Calculations on Ti4MnCo3 [Im-3m] with DFT-r2SCAN yield a shear modulus of 92 GPa and an elastic modulus of 231 GPa.

With r²SCAN+rVV10, we obtain for Co2NbMoS6 [No. 194] a formation enthalpy of -0.8 eV/atom.

Calculations on a Nb4BN2(130) slab [No. 63] with DFT-r2SCAN yield a vacuum work function of 3.7 eV.

With r²SCAN+rVV10, we obtain for AgSbTeSe [No. 156] a crystallographic density D_x of 6.32 g/cm3, a ΔE vs. competing phases of 53 meV atom⁻¹ and a cohesive energy per atom of 2.92 eV/atom.

Calculations on the (10-10) surface of Mn3Si [P63/mmc] with DFT-r2SCAN yield a vacuum work function of 4.4 eV.

With DFT-r2SCAN, we obtain for ZnGa2SiN4 [No. 156] a magnetization M of 0.0 Bohr magnetons per atom.

With r²SCAN+rVV10, we obtain for Fe2Ni2PdAs4 [P21/m] a maximum magnetic moment on an individual atom of 2.68 Bohr magnetons, a μ_0M_s of 0.00 T, a magnitude of the spin polarization at the Fermi level of 0.00 % and a lowest energy among non-FM spin configurations, referenced to FM of -78 meV per magnetic atom.

With DFT-r2SCAN, we obtain for Ni2Pd2Pt [No. 166] a calculated band gap of 0.0 eV.